Calculated properties

Task: estimate the r²SCAN result for Y6Au5Zn [Cmmm].
Answer: imaginary part of the interband dielectric function at 3 eV 7.4 and imaginary part of the interband dielectric function at 5 eV 6.4

Task: estimate the r²SCAN result for Li2YTl [Fm-3m].
Answer: imaginary part of the interband dielectric function at 3 eV 24 and imaginary part of the interband dielectric function at 5 eV 16

Q: What does r²SCAN give for orthorhombic TiCuRbSe$_{2}$S [Cmcm, No. 63]?
A: The imaginary part of the interband dielectric function at 0.5 eV is 5.6, the imaginary part of the interband dielectric function at 0.75 eV is 5.6, the imaginary part of the interband dielectric function at 1 eV is 7.9, the imaginary part of the interband dielectric function at 1.25 eV is 8.9, the imaginary part of the interband dielectric function at 1.5 eV is 9.3 and the imaginary part of the interband dielectric function at 2 eV is 8.1.

Task: estimate the r²SCAN result for tetragonal Pt$_{3}$Si [I4/mcm, No. 140].
Answer: imaginary part of the interband dielectric function at 0.5 eV 61, imaginary part of the interband dielectric function at 0.75 eV 44, imaginary part of the interband dielectric function at 1 eV 33, imaginary part of the interband dielectric function at 1.25 eV 32, imaginary part of the interband dielectric function at 1.5 eV 29 and imaginary part of the interband dielectric function at 2 eV 26

Q: What does r²SCAN give for Ni2AuGa2 [P4/mbm]?
A: The imaginary part of the interband dielectric function at 3 eV is 12 and the imaginary part of the interband dielectric function at 5 eV is 11.

Q: What does r²SCAN give for orthorhombic Pd$_{2}$RuNb [Pmma, No. 51]?
A: The imaginary part of the interband dielectric function at 0.5 eV is 79, the imaginary part of the interband dielectric function at 0.75 eV is 65, the imaginary part of the interband dielectric function at 1 eV is 56, the imaginary part of the interband dielectric function at 1.25 eV is 49, the imaginary part of the interband dielectric function at 1.5 eV is 40 and the imaginary part of the interband dielectric function at 2 eV is 40.

Task: estimate the r²SCAN+rVV10 result for monoclinic GaMgTe$_{3}$ [P2$_{1}$/m, No. 11].
Answer: imaginary part of the interband dielectric function at 3 eV 4.6 and imaginary part of the interband dielectric function at 5 eV 12

Task: estimate the r²SCAN result for rhombohedral Ti$_{3}$PtSe$_{6}$ [R$\bar{3}$, No. 148].
Answer: imaginary part of the interband dielectric function at 3 eV 10 and imaginary part of the interband dielectric function at 5 eV 7.8

Task: estimate the r²SCAN result for rhombohedral AuPdNi$_{2}$Sc$_{4}$ [R$\bar{3}$m, No. 166].
Answer: imaginary part of the interband dielectric function at 0.5 eV 33, imaginary part of the interband dielectric function at 0.75 eV 12, imaginary part of the interband dielectric function at 1 eV 9.4, imaginary part of the interband dielectric function at 1.25 eV 8.1, imaginary part of the interband dielectric function at 1.5 eV 6.8 and imaginary part of the interband dielectric function at 2 eV 7.7

Q: What does r²SCAN give for tetragonal NiFe$_{3}$ [P4/mmm, No. 123]?
A: The imaginary part of the interband dielectric function at 0.5 eV is 36, the imaginary part of the interband dielectric function at 0.75 eV is 41, the imaginary part of the interband dielectric function at 1 eV is 24, the imaginary part of the interband dielectric function at 1.25 eV is 18, the imaginary part of the interband dielectric function at 1.5 eV is 18 and the imaginary part of the interband dielectric function at 2 eV is 17.

Task: estimate the r²SCAN result for hexagonal SnIn$_{5}$SrBa$_{4}$ [P$\bar{6}$m2, No. 187].
Answer: imaginary part of the interband dielectric function at 0.5 eV 19, imaginary part of the interband dielectric function at 0.75 eV 18, imaginary part of the interband dielectric function at 1 eV 33, imaginary part of the interband dielectric function at 1.25 eV 32, imaginary part of the interband dielectric function at 1.5 eV 24 and imaginary part of the interband dielectric function at 2 eV 21

Q: What does r²SCAN give for rhombohedral Al$_{2}$PtCa [R3m, No. 160]?
A: The imaginary part of the interband dielectric function at 0.5 eV is 13, the imaginary part of the interband dielectric function at 0.75 eV is 34, the imaginary part of the interband dielectric function at 1 eV is 25, the imaginary part of the interband dielectric function at 1.25 eV is 17, the imaginary part of the interband dielectric function at 1.5 eV is 11 and the imaginary part of the interband dielectric function at 2 eV is 11.

Task: estimate the r²SCAN result for tetragonal In$_{2}$Mg$_{6}$N [P4/mmm, No. 123].
Answer: imaginary part of the interband dielectric function at 0.5 eV 69, imaginary part of the interband dielectric function at 0.75 eV 50, imaginary part of the interband dielectric function at 1 eV 32, imaginary part of the interband dielectric function at 1.25 eV 28, imaginary part of the interband dielectric function at 1.5 eV 25 and imaginary part of the interband dielectric function at 2 eV 21

Q: What does r²SCAN+rVV10 give for tetragonal Ga$_{2}$AuSe$_{4}$ [P$\bar{4}$2m, No. 111]?
A: The imaginary part of the interband dielectric function at 3 eV is 3.4 and the imaginary part of the interband dielectric function at 5 eV is 8.2.

Q: What does r²SCAN give for DyCo3B2 [P6/mmm]?
A: The imaginary part of the interband dielectric function at 3 eV is 12 and the imaginary part of the interband dielectric function at 5 eV is 8.9.

Task: estimate the r²SCAN result for tetragonal GaCo$_{3}$Sc$_{4}$ [P4/mmm, No. 123].
Answer: imaginary part of the interband dielectric function at 0.5 eV 40, imaginary part of the interband dielectric function at 0.75 eV 21, imaginary part of the interband dielectric function at 1 eV 13, imaginary part of the interband dielectric function at 1.25 eV 14, imaginary part of the interband dielectric function at 1.5 eV 13 and imaginary part of the interband dielectric function at 2 eV 13

Task: estimate the r²SCAN result for Zn2Ga [I4/mmm].
Answer: imaginary part of the interband dielectric function at 3 eV 16 and imaginary part of the interband dielectric function at 5 eV 2.1

Q: What does r²SCAN give for TiTa6Mo2 [C2/m]?
A: The imaginary part of the interband dielectric function at 3 eV is 18 and the imaginary part of the interband dielectric function at 5 eV is 17.

Task: estimate the r²SCAN+rVV10 result for La5Sn2N2 [P4/mmm].
Answer: imaginary part of the interband dielectric function at 0.5 eV 14, imaginary part of the interband dielectric function at 0.75 eV 11, imaginary part of the interband dielectric function at 1 eV 9.3, imaginary part of the interband dielectric function at 1.25 eV 8.0, imaginary part of the interband dielectric function at 1.5 eV 11 and imaginary part of the interband dielectric function at 2 eV 14

Task: estimate the r²SCAN result for Y4AuCSb [Cmcm].
Answer: imaginary part of the interband dielectric function at 0.5 eV 27, imaginary part of the interband dielectric function at 0.75 eV 24, imaginary part of the interband dielectric function at 1 eV 24, imaginary part of the interband dielectric function at 1.25 eV 18, imaginary part of the interband dielectric function at 1.5 eV 13 and imaginary part of the interband dielectric function at 2 eV 12

Q: What does r²SCAN give for tetragonal Zn$_{2}$Cu$_{4}$TiSc [P4/mmm, No. 123]?
A: The imaginary part of the interband dielectric function at 3 eV is 11 and the imaginary part of the interband dielectric function at 5 eV is 14.

Q: What does r²SCAN give for MgIr2Ge2 [P4/nmm]?
A: The imaginary part of the interband dielectric function at 3 eV is 11 and the imaginary part of the interband dielectric function at 5 eV is 6.1.

Q: What does r²SCAN give for orthorhombic RuNb$_{3}$ [Cmcm, No. 63]?
A: The imaginary part of the interband dielectric function at 0.5 eV is 74, the imaginary part of the interband dielectric function at 0.75 eV is 70, the imaginary part of the interband dielectric function at 1 eV is 59, the imaginary part of the interband dielectric function at 1.25 eV is 55, the imaginary part of the interband dielectric function at 1.5 eV is 50 and the imaginary part of the interband dielectric function at 2 eV is 37.

Q: What does r²SCAN give for orthorhombic In$_{2}$PtYb [Cmcm, No. 63]?
A: The imaginary part of the interband dielectric function at 0.5 eV is 108, the imaginary part of the interband dielectric function at 0.75 eV is 47, the imaginary part of the interband dielectric function at 1 eV is 22, the imaginary part of the interband dielectric function at 1.25 eV is 20, the imaginary part of the interband dielectric function at 1.5 eV is 22 and the imaginary part of the interband dielectric function at 2 eV is 15.